Compound & Case & Functional & Remark & Result \\
\hline
a-InGaZnO (In:Ga:Zn = 5:1:3) & O atom (bonded to 2 In and 1 Ga; 3.22 Å from the defect) at an O vacancy holding one H (charge +1; as H on metal; the missing O was bonded to 4 In; nearest metals In at 2.0 Å, In at 2.0 Å, In at 2.3 Å, In at 3.6 Å and In at 3.6 Å) & DFT (r2SCAN) & such values missed their lab check; a learned potential made the glass & ¹⁷O quadrupole coupling constant (C_Q) 4.67 MHz; quadrupole asymmetry parameter η 0.30 \\
non-crystalline In-Ga oxide of metal composition In:Ga = 2:1 & O atom (bonded to 3 In and 1 Ga; 3.79 Å from the defect) at interstitial H (charge -1; as a hydroxyl; nearest metals In at 2.5 Å, In at 2.7 Å, In at 2.7 Å, In at 2.7 Å and In at 2.8 Å) & DFT (r2SCAN) & such values missed their lab check; a learned potential made the glass; metals trap two of the electrons, and in HSE06 such forms are almost never as stable as charge +1; includes a lasting rearrangement of the glass & ¹⁷O quadrupole coupling constant (C_Q) -2.52 MHz; quadrupole asymmetry parameter η 0.81 \\
non-crystalline Ga-Zn oxide of metal composition Ga:Zn = 2:1 & O atom (bonded to 1 Ga and 3 Zn; 3.76 Å from the defect) at interstitial H (charge -1; as H on metal; nearest metals Ga at 1.5 Å, Ga at 3.3 Å, Zn at 3.3 Å, Ga at 3.3 Å and Ga at 3.4 Å) & HSE06 on r2SCAN geometries & such values missed their lab check; a learned potential made the glass; usually not the lowest form at this charge; includes a lasting rearrangement of the glass & ¹⁷O quadrupole coupling constant (C_Q) -2.01 MHz \\
non-crystalline In-Zn oxide of metal composition In:Zn = 1:5 & O atom (bonded to 1 In and 3 Zn; 3.97 Å from the defect) at an O vacancy holding one H (charge -1; as H on metal; the missing O was bonded to 2 In and 1 Zn; nearest metals In at 1.7 Å, Zn at 1.8 Å, In at 2.6 Å, Zn at 2.8 Å and In at 3.0 Å) & LAK on r2SCAN geometries & such values missed their lab check; a learned potential made the glass; it may ionize in a larger cell; metals trap two of the electrons, and in HSE06 such forms are almost never as stable as charge +1 & ¹⁷O quadrupole coupling constant (C_Q) 2.33 MHz \\
non-crystalline In-Zn oxide of metal composition In:Zn = 1:1 & O atom (bonded to 2 In and 2 Zn; 3.81 Å from the defect) at an O vacancy holding one H (charge +1; as H on metal; the missing O was bonded to 3 In; nearest metals In at 1.9 Å, In at 2.3 Å, In at 2.6 Å, Zn at 3.3 Å and Zn at 3.3 Å) & HSE06 on r2SCAN geometries & such values missed their lab check; a learned potential made the glass; includes a lasting rearrangement of the glass & ¹⁷O quadrupole coupling constant (C_Q) -1.38 MHz \\
amorphous In-Ga oxide (In:Ga = 1:2) & O atom (bonded to 1 In and 2 Ga; 1.77 Å from the defect) at interstitial H (charge +1; as a hydroxyl; nearest metals Ga at 2.5 Å, In at 2.6 Å, Ga at 2.6 Å, In at 2.7 Å and In at 2.9 Å) & DFT (r2SCAN) & such values missed their lab check; a learned potential made the glass & ¹⁷O quadrupole coupling constant (C_Q) 4.91 MHz; quadrupole asymmetry parameter η 0.47 \\
non-crystalline In-Zn oxide of metal composition In:Zn = 1:3 & O atom (bonded to 5 Zn; 3.78 Å from the defect) at an O vacancy (charge 0; the missing O was bonded to 2 In and 1 Zn; nearest metals Zn at 1.2 Å, In at 1.9 Å, In at 2.1 Å, Zn at 3.2 Å and Zn at 3.4 Å) & LAK on r2SCAN geometries & such values missed their lab check; a learned potential made the glass & ¹⁷O quadrupole coupling constant (C_Q) 2.79 MHz \\
amorphous Ga-Zn oxide (Ga:Zn = 1:1) & O atom (bonded to 2 Ga and 1 Zn; 3.20 Å from the defect) at an O vacancy holding one H (charge -1; as H on metal; the missing O was bonded to 2 Ga and 1 Zn; nearest metals Ga at 1.7 Å, Ga at 2.0 Å, Zn at 2.2 Å, Ga at 3.6 Å and Ga at 3.6 Å) & HSE06 on r2SCAN geometries & such values missed their lab check; a learned potential made the glass; metals trap two of the electrons & ¹⁷O quadrupole coupling constant (C_Q) 6.09 MHz \\
a-InGaZnO (In:Ga:Zn = 3:1:2) & O atom (bonded to 5 In; to 4 In without the defect; 2.82 Å from the defect) at an O vacancy (charge 0; the missing O was bonded to 4 In; nearest metals In at 2.0 Å, In at 2.1 Å, In at 2.2 Å, In at 2.6 Å and Ga at 3.5 Å) & DFT (r2SCAN) & such values missed their lab check; a learned potential made the glass; includes a lasting rearrangement of the glass & ¹⁷O quadrupole coupling constant (C_Q) 1.43 MHz; quadrupole asymmetry parameter η 0.88 \\
amorphous In2O3 & O atom (bonded to 3 In at 2.14 to 2.17 Å), defect-free, quenched sample 5 & r2SCAN with semicore states & such values missed their lab check; a learned potential made the glass; the sign means little, as η is near 1 & ¹⁷O quadrupole coupling constant (C_Q) 4.79 MHz \\
non-crystalline In-Zn oxide of metal composition In:Zn = 2:1 & O atom (neighbours Zn at 1.99 Å (which has 4 O), In at 2.09 Å (6 O), In at 2.11 Å (4 O), In at 2.22 Å (6 O); 3.51 Å from the defect) at an O vacancy (charge 0; the missing O was bonded to 3 In; nearest metals In at 1.7 Å, In at 2.1 Å, In at 3.4 Å, In at 3.6 Å and In at 3.8 Å) & LAK on r2SCAN geometries & such values missed their lab check; a learned potential made the glass; it may ionize in a larger cell & ¹⁷O quadrupole coupling constant (C_Q) 3.00 MHz; quadrupole asymmetry parameter η 0.63 \\
amorphous Ga2O3 & O atom (bonded to 3 Ga at 1.87 to 1.91 Å) (the higher in coupling of 2 such), defect-free, quenched sample 7 & LAK on r2SCAN geometries & such values missed their lab check; a learned potential made the glass & ¹⁷O quadrupole coupling constant (C_Q) 6.72 MHz \\